{"formula": "NbBr₂ + Br⁻ channel of DEA to gaseous NbBr₃", "xc": "PBE0-D3(BJ)//ωB97X-D3(BJ)", "remark": "not checked against measurements", "minimum energy thermochemically required for the reaction at 0 K [eV]": 0.41}
{"formula": "one Cu adatom on the Ru(0001) surface biaxially compressed by 1.5%", "xc": "r2SCAN+rVV10", "remark": "the program warned about an electronic state", "nearest-neighbor Ru distance at the saddle point of the minimum-barrier hop [angstrom]": 2.43, "saddle-point height over the outermost atom of the clean surface, lowest-energy hopping path [angstrom]": 1.99, "q_Bader(TS), lowest-barrier hop [e]": 0.09, "adatom spin moment magnitude (Hirshfeld) at the lowest-barrier hopping saddle point [Bohr magnetons]": 0.00}
{"formula": "amorphous Al2O3 with 7.2 OH per nm²", "case": "reaction [C4H12NSi]* + Ru(tmm)(CO)3 → [C4H12NSi]Ru(tmm)(CO)2* + CO (Ru(tmm)(CO)3 = tricarbonyl(trimethylenemethane)ruthenium) at a full inhibitor layer of bis(dimethylamino)dimethylsilane (bound by SiMe2(NMe2)2 + H* → SiC4H12N* + C2H7N; 1.8 per nm²), less one molecule per cell,, 1.11 nm² cell", "xc": "HSE06-D3(BJ)//r2SCAN+rVV10", "remark": "not checked against measurements; an unconfirmed saddle; one patch of a glass that a learned potential made; the slab has a lower form", "energy of the transition state with respect to the separated reactants [eV]": 1.34, "ΔE‡ (from the adsorbed state) [eV]": 2.19}
{"formula": "the aqueous cleavage of the Si-O bond of Si(OH)3-OSi(OH)3 (a cluster model of SiO2) by HF", "case": "3 further explicit waters, etchant at 1 mol/L, associative path", "xc": "ωB97M-V/C-PCM//B3LYP-D4", "remark": "this method missed its lab check; the change with temperature is unreliable", "log10 of the Eyring rate constant per bond (s⁻¹) at 80 °C and 1 M etchant": 1.8}
{"formula": "low-density a-InGaZnO₄ model with ρ = 5.24 g·cm⁻³", "case": "Zn atom (bonded to 4 O at 1.90 to 2.10 Å), pristine, quenched model 6", "xc": "DFT-r2SCAN", "remark": "such values missed their lab check; a learned potential made the glass", "⁶⁷Zn NQCC (C_Q) [MHz]": 22.9, "asymmetry ηQ of the quadrupole coupling tensor": 0.80}
{"formula": "2H-molybdenum disulfide", "sg": "P6₃/mmc", "case": "Coᵢ defect", "xc": "DFT-HSE06", "remark": "a lower state may be missing; less sure for a partly filled d or f shell; this method missed its lab check", "donor level (+/0) above Ev [eV]": 1.08, "donor level (+/0) below Ec [eV]": 0.37}
{"formula": "AlN(0001) with 75% of the surface Al atoms bearing NH₂ and 25% bearing NH₃", "case": "(dimethylamino)trimethylsilane adsorbed, lateral cell area 1.00 nm², under 10 Pa of gas", "xc": "transition-state theory on HSE06-D3(BJ)//r2SCAN+rVV10", "remark": "not checked against measurements; the polar slab has an unscreened field", "log₁₀ of the equilibrium fractional surface coverage of the undissociated molecule at 250 °C, reactions excluded": -7.9}
{"formula": "the gas-phase oxidative addition IrCl(CO)3 + Si2H6 → Ir(SiH3)2Cl(CO)3", "xc": "PBE0-D3(BJ)//ωB97X-D3(BJ)", "remark": "the same calculation in ωB97M-V missed its lab check on activation energies", "enthalpy of the singlet transition state relative to the separated reactants at 298 K [kJ/mol]": 33.7}
{"formula": "surface-bound MoCl₂ on (001)-oriented, Mo/N-terminated beta-phase Mo₂N", "xc": "rev-vdW-DF2", "net Bader charge of the adsorbate [e]": -0.62, "ΔWF on adsorption, 1.08 nm² per adsorbate [eV]": 0.13, "highest harmonic vibrational frequency of the adsorbate [cm-1]": 336}
{"formula": "an interstitial O2 molecule in amorphous In-Ga-Zn oxide (In:Ga:Zn = 3:1:2)", "case": "at a site beside a void where it rests at charge 0 as a triplet O2 molecule, with O bonded to In at 2.59 Å, and O bonded to no metal, Fermi level at the conduction band minimum, against O2 gas", "xc": "DD-PBE0", "remark": "a learned potential made the glass; not checked against measurements, and a related check on crystals missed; without dispersion; one site in one model", "energy required to form the defect in charge state 0 [eV]": 1.20, "energy required to form the defect in charge state -1 [eV]": 0.42, "energy required to form the defect in charge state -2 [eV]": -0.04}
{"formula": "wurtzite-phase ZnO(0001) ALD starting surface with 5.6 bridging hydroxyls (OH) per nm²", "case": "reaction O-H* + ZrCp(NMe2)3 → O-Zr(C5H5)(NMe2)2* + HNMe2 (first ligand exchange), 1.08 nm² slab cell", "xc": "transition-state theory on r2SCAN+rVV10", "remark": "this method missed its lab check on barriers; other bonds change too; the polar slab has an unscreened field", "common logarithm of the rate constant in s⁻¹ for the adsorbed reactant to cross the barrier at 100 °C": 9.8, "common logarithm of the rate constant in s⁻¹ for the adsorbed reactant to cross the barrier at 200 °C": 10.4, "common logarithm of the rate constant in s⁻¹ for the adsorbed reactant to cross the barrier at 300 °C": 10.8, "common logarithm of the rate constant in s⁻¹ for the adsorbed reactant to cross the barrier at 400 °C": 11.1}
{"formula": "V₂IrB₂", "sg": "Pnnm", "case": "r2SCAN cell and atomic positions, with b > a > c", "xc": "HSE06 + Boltzmann transport with a constant mean free path", "remark": "the same calculation in r2SCAN missed its lab check; so anisotropic that a polycrystal's value can lie far from the mean", "Hall carrier concentration nH at 295 K (from the magnitude of the mean RH) [×10²² cm⁻³]": 7.49, "Hall mobility at 295 K normalized to a 1 nm mean free path [cm²/(V s)]": 0.592}
{"formula": "clean Mo(110) surface", "case": "MoO2Br2 adsorbed on a full inhibitor layer of bis(dimethylamino)dimethylsilane (bound by SiMe2(NMe2)2 → SiC6H17N2* + ½ H2; 2.0 per nm²), lateral cell area: 1.54 nm²", "xc": "rev-vdW-DF2//r2SCAN+rVV10", "remark": "not checked against measurements; it binds more strongly between the inhibitors; the adsorbed precursor is ionized, so this holds only at about one per cell", "energy of molecular adsorption, with negative values meaning bound [eV]": -1.24}
{"formula": "Cl in place of one Si atom 4.1 Å below the Si-terminated NbSi2(10-12) surface", "xc": "BEEF-vdW on rescaled rev-vdW-DF2 geometries", "remark": "the same calculation in rev-vdW-DF2 missed its lab check on pure metals", "substitutional formation energy E_f (μ_Cl from gaseous HCl minus 1/2 H₂, μ_Si from bulk solid Si) [eV]": 3.10}
{"formula": "α-cristobalite SiO2(101) with 4.9 single silanols per nm²", "case": "C atom (in C4H10Al; bonded to 2 H, C and Al; C-C 1.54 Å, C-Al 1.96 Å) of the adsorbed product of the step O-H* + AlEt3 → O-AlEt2* + C2H6, coverage 0.61 per nm²", "xc": "PBEsol ΔSCF on r2SCAN+rVV10 geometries", "remark": "its lab check passed, but had no case like this; the product may have lower forms", "C 1s core-level binding energy (CLBE, from the surface's pre-adsorption vacuum level, aligned to one measured peak) [eV]": 288.72}
{"formula": "gaseous Nb(NH2)", "case": "name: amidoniobium", "xc": "ωB97X-D3(BJ)", "d(Nb–N) [angstrom]": 1.966}